Calculated properties

## gas-phase reaction [PbEt2]2 → 2 PbEt2
CCSD(T)//PBE0-D3(BJ) results
remark: not checked against measurements
dissociation enthalpy (T = 298 K): 43.1 kJ mol⁻¹

## regular Si-Si bond near the interface of SiO2 on Si(001) under 1.5% biaxial compression, 1.6 Å into the Si from interface 1, at a site bonded to 1 O + 3 Si, Fermi level at the VBM of Si
r2SCAN results
remark: one site in one model; not checked against measurements
E_form in charge state q = 0, referenced to the as-built neutral configuration: 0.00 eV

## the reaction SiF3* → SiF2* + F* on Si-terminated PtSi(011) (axes b < a < c)
harmonic transition-state theory on optB88-vdW//rev-vdW-DF2 results
remark: the same calculation in rev-vdW-DF2 missed its lab check on barriers
log10 of the forward rate coefficient in s⁻¹ at 200 °C: 5.6
log10 of the forward rate coefficient in s⁻¹ at 300 °C: 6.8
log10 of the forward rate coefficient in s⁻¹ at 400 °C: 7.7
log10 of the reverse reaction rate per site in s⁻¹ at unit coverages and 300 °C: 6.2

## a-SiCN:H with 39 at.% H (modeled as Si36N22C28H54), reaction Si-N + HCl → Si-Cl + H-N of one molecule with one Si-N bond, single representative site, d(Si–N) = 1.77 Å, attacked Si coordination: 1 N + 3 C, leaving N coordination: 3 Si, ∠Si–N–Si = 113° and 119° to the breaking bond
transition-state theory on r²SCAN+rVV10 results
remark: not checked against measurements; the glass is a bond-switching model; the highest of 2 saddles; rough, as the saddle's unstable mode wasn't resolved; no tunnelling or back reaction
pre-exponential factor including the ZPE term at 25 °C (log10 of the value in s⁻¹): 9.9
log10(k/s⁻¹) at 400 °C, with the molecule already next to the bond: -0.8
log10 of the number of reactions per bond per second at 400 °C when equilibrated with the gas at 1 bar: -4.1
pre-exponential factor including the ZPE term at 400 °C (log10 of the value in s⁻¹): 10.5
log10(k/s⁻¹) at 900 °C, with the molecule already next to the bond: 4.1
log10 of the number of reactions per bond per second at 900 °C when equilibrated with the gas at 1 bar: -0.1

## θ-Al2O3, diffusion of oxygen-site fluorine via oxygen vacancies, path: the lowest for long-range travel along one line, charge +1
r2SCAN results
remark: a rival form or path lies close; a doubtful electronic state; not checked against measurements
Em(ΔV/V0 = -1.5%, hydrostatic strain): 3.531 eV
Em(ΔV/V0 = +1.5%, hydrostatic strain): 3.416 eV
activation energy for migration under -2% biaxial strain in the (001) plane: 3.567 eV
activation energy for migration under +2% biaxial strain in the (001) plane: 3.258 eV
activation energy for migration with uniaxial stress along [100] giving -1% strain: 3.438 eV
activation energy for migration with uniaxial stress along [100] giving +1% strain: 3.497 eV

## the reaction CHCHCH* → C2H2* + CH* on Al/Ni-terminated NiAl(110)
optB88-vdW//rev-vdW-DF2 results
remark: not checked against measurements
energy of reaction with all species adsorbed separately: 0.09 eV

## polar orthorhombic (Pca21) Hf0.5Zr0.5O2 with Al on 12.5% of the cation sites and compensating vacancies on 3.12% of the O sites, stress-free, one quasi-random Hf14Zr14Al4O62 cell
PBEsol results
remark: not checked against measurements; the polar phase is strongly distorted; a more distorted form of the stress-free polar phase is lower
a-axis length: 5.218 Å
unit-cell parameter b: 4.995 Å
lattice parameter c: 5.027 Å

## gaseous SnI, name: tin monoiodide
ωB97M-V//ωB97X-D3(BJ) results
remark: not checked against measurements; probably a little low, as the bonds to iodine come out too short
electron affinity at the fixed neutral geometry: 1.29 eV
vertical electron detachment energy of the anion: 1.51 eV

## aqueous cleavage of the Si-C bond of Si(OH)3-CH2NH2 (a cluster model of a low-k film, as made or after a plasma) by F⁻, 3 extra explicit H2O, [etchant] = 1 M, associative pathway
ωB97M-V/C-PCM//B3LYP-D4 results
remark: this method missed its lab check
relative Gibbs energy of the pre-reactive complex (25 °C, separated reactants as zero): 15.8 kJ mol⁻¹
ΔG‡(TS1) vs. separated reactants (Si–F formation, 25 °C): 70.4 kJ mol⁻¹
ΔG of the adduct intermediate with respect to the separate reactants at 25 °C: 54.3 kJ mol⁻¹
Gibbs free energy of TS2 (Si–C bond cleavage with H transfer) relative to the separated reactants at 25 °C: 106.3 kJ mol⁻¹
product-complex free energy at 25 °C, referenced to the free reactants: -81.1 kJ mol⁻¹

## initially bare Ni(111), after adsorbing 9.6 H per nm², reaction H(g) → H(surface), 0.62 nm² cell
r²SCAN+rVV10 results
remark: this method missed its lab check; its electronic state is in doubt
average ΔE of reaction over the coverage range from zero to the present coverage: -2.92 eV

## amorphous In-Zn mixed oxide with a molar In-to-Zn ratio of 1:1, O atom (bonded to 3 In and 1 Zn at 1.93 to 2.27 Å), defect-free quenched configuration #3
r²SCAN with semicore states results
remark: such values missed their lab check; a learned potential made the glass
C_Q(¹⁷O): 2.08 MHz

## wz-GaN with Sc on 41.7% of all cation sites, added plane by plane to adjacent (0001) layers, unstrained Ga28Sc20N48 supercell
HSE06 results
remark: not checked against measurements
kt2 (electromechanical coupling): 4.0 %

## low-density amorphous structure of InGaZnO4 at 4.75 grams per cubic centimetre, O atom (bonded to 1 In, 1 Ga and 1 Zn; to 1 In and 2 Ga without the defect; 3.78 Å from the defect) at interstitial H (charge -1; as a hydroxyl; nearest metals Zn at 2.3 Å, Ga at 2.3 Å, In at 2.6 Å, In at 2.8 Å and In at 2.8 Å)
LAK on r²SCAN geometries results
remark: such values missed their lab check; a learned potential made the glass; it may ionize in a larger cell; metals trap two of the electrons, and in HSE06 such forms are almost never as stable as charge +1; includes a lasting rearrangement of the glass
C_Q(¹⁷O): 4.70 MHz

## anion dissociation (SnOBr⁻ → SnO + Br⁻, gas phase)
ωB97M-V//ωB97X-D3(BJ) results
remark: not checked against measurements
reaction energy for dissociation at 0 K: 1.39 eV

## aqueous [Sn(OH)3]⁻, trigonal pyramidal, singlet
ωB97M-V/SMD//B3LYP-D4 with no outer waters results
energy of the highest occupied molecular orbital: -8.161 eV
LUMO energy level (E_LUMO, potentially a diffuse state): 1.052 eV
gas-to-solution transfer energy (continuum solvent model): -316.3 kJ mol⁻¹
electric dipole moment μ (centre-of-mass origin): 9.01 D

## Ir(CH2CHCH2)2(CH2CCH2)* → Ir(CH2CHCH2)2* + CH2CCH2* on Ir(111)
r²SCAN+rVV10//rev-vdW-DF2 results
remark: this method puts whole depositions too far uphill
energy of reaction with all species adsorbed separately: -0.40 eV

## a-InGaZnO (In:Ga:Zn = 3:2:1), In atom (bonded to 5 O; to 6 O without the defect; 2.33 Å from the defect) at an O vacancy (charge 0; the missing O was bonded to 3 In and 1 Ga; nearest metals In at 1.4 Å, Ga at 2.1 Å, In at 2.3 Å, In at 2.6 Å and Zn at 3.3 Å)
LAK on r²SCAN geometries results
remark: such values missed their lab check, which had only other elements; a learned potential made the glass; it may ionize in a larger cell
quadrupole coupling constant C_Q of ¹¹⁵In: 198 MHz

## diamond-cubic Ge, titanium at a substitutional site
HSE06 results
remark: a further charge may be stable; this method missed its lab check
stable dopant charge state q (the only one): 0.00 e

## the gas-phase dissociative ionization e⁻ + PMe2(OtBu) → PMe2 + OtBu⁺ (rearranged) + 2 e⁻
r²SCAN-D4//ωB97X-D3(BJ) results
remark: not checked against measurements
Eth (thermochemical, 0 K): 9.30 eV

## [Fe(C2H8NO)2(OH)2(H2O)2]³⁺(aq), octahedral, sextet, ligand bound by 2 alcohol OH, protonated at amine N ×2 and coordinated alcohol O ×2; ligand, in any protonation state: ethanolamine
ωB97M-V/SMD//B3LYP-D4 with 12 explicit outer waters results
Σq_IAO(outer H2O): 0.54 e

## MoF6 (solid), molecular crystal, space group Pnma, Z = 4
PBE0-D4//rev-vdW-DF2 results
remark: the same calculation in rev-vdW-DF2 missed its lab check on differences between like compounds; melting and decomposition are ignored; the volume may be wrong, to judge by measurements
log10 vapour pressure (Pa) at -175 °C: -4.6
log10 vapour pressure (Pa) at -125 °C: 1.5
log10 vapour pressure (Pa) at -75 °C: 4.5
log10 vapour pressure (Pa) at 25 °C: 7.4
sublimation point at 1 Torr: 156 K

## α-cristobalite SiO2(101) with 4.9 Q3 silanols (single Si-OH) per nm², reaction O-MoCl4* + H2 → O-MoHCl3* + HCl (co-reactant's ligand exchange; following O-H* + MoCl5 → O-MoCl4* + HCl; the grafted Mo is bonded to one O of the surface), slab model with a 1.63 nm² lateral cell
HSE06-D3(BJ)//r²SCAN+rVV10 with a CCSD(T) cluster correction results
remark: r2SCAN+rVV10 missed its lab check on barriers
overall energy barrier including desorption (largest rise from any state to a later one): 0.75 eV

## wurtzite AlN with Si on 4.17% of the cation sites and C on 4.17% of the anion sites, stress-free, Al46Si2C2N46 SQS supercell, one configuration
r2SCAN results
remark: the same calculation in r2SCAN+rVV10 missed its lab check
basal-plane high-frequency permittivity ε∞,11, 3 ∥ c: 4.27
electronic dielectric constant along [0001]: 4.47

## pair of neutral Ge and Tc atoms in vacuum, lowest electronic state found, head-on collision, vs. center-of-mass energy
scalar-relativistic CCSD(T) results
remark: not checked against measurements
distance of closest approach at 1 eV: 1.782 Å
distance of closest approach at 3 eV: 1.708 Å
distance of closest approach at 10 eV: 1.560 Å
distance of closest approach at 30 eV: 1.356 Å
distance of closest approach at 100 eV: 1.092 Å
distance of closest approach at 300 eV: 0.849 Å